Compound & Symmetry & Case & Method & Result \\
\hline
HfTaVC₂(112̄0) slab & #160 & 4.7 Å thick & PBEsol & vacuum work function 3.48 eV \\
ZnNiGaO₄ & #74 & Cd_{Zn}, 1 of 4 replaced & r²SCAN & unit-cell edge length a 5.959 Å; cell parameter along the b axis 5.978 Å; cell length c 8.110 Å; ⟨d⟩ from the doped site to its 4 NNs 2.101 Å; atomic volume change ΔΩ/Ω0 2.774 % \\
CrAl3 & I4/mmm & Mn substituting for Cr, 1 in 8 & r²SCAN & N(E) within ~0.4 eV of EF 0.257 states/eV per atom; total spin moment per cell 0.011 μB; maximum local spin moment 3.143 μB \\
alpha-Zn3P2 & P42/nmc & V substituting for Zn (site 3 of 3), 1 in 24 & MACE-MPA-0 (machine-learned potential) & ΔE_sub 0.25 eV \\
Hf₄ZnN₂S & #187 & neutral V_{N}, 32-site supercell, all Δμ = 0 relative to the elemental phases & PET-OMAD-S (machine-learned potential) & formation enthalpy 3.74 eV \\
Ba₃AuAg₃(100) slab & #12 & 11.2 Å thick & r2SCAN+SOC & vacuum work function 2.39 eV \\
YZrB4 & P6/mmm & neutral B vacancy, 24-atom cell & OFR2 & N(E) within ~0.4 eV of EF 0.287 states/eV per atom \\
Rb2NaIrCl6 & P-3m1 & (11-20) surface, 14.0 Å film & HSEsol & electron affinity (EA) 3.00 eV \\
LiGaSe₂ & #122 & - & PET-MAD-S 1.6+D3(BJ) (machine-learned potential) & enthalpy of formation -1.07 eV atom⁻¹ \\
Cs₂PoI₆ & #225 & Ta_{Po}, 1 of 4 replaced & BEEF-vdW & total spin moment per cell 0.929 μB; maximum local spin moment 0.699 μB \\
Ga₄Al₂PAs₅ & #1 & neutral As_{Al} (site 1 of 2), 24-atom simulation cell & HSE06 & calculated max. energy gap near EF 0.304 eV; calculated gap between the highest occupied and lowest unoccupied levels 0.304 eV \\
La₃Zn₂Ga(100) slab & #65 & 7.8 Å thick & r2SCAN+D3(BJ) & vacuum work function 3.10 eV \\
ilmenite-type ZnSnO₃(101̄1) slab & - & 17.5 Å thick & HISS & IP 8.55 eV \\
cubic BaSnO₃ & #221 & Hf_{Sn}, 1 of 8 replaced & PET-OMat-S+D3(BJ) (machine-learned potential) & ΔE_sub -6.07 eV \\
NbMoPt₄(110) slab & #47 & 9.1 Å thick & r²SCAN & surface energy per unit area 2.07 J/m² \\
PuB₂C & #166 & - & PBEsol & N(E) within ~0.4 eV of EF 1.298 states/eV per atom; spin polarization near EF 80.66 %; maximum local spin moment 4.266 μB \\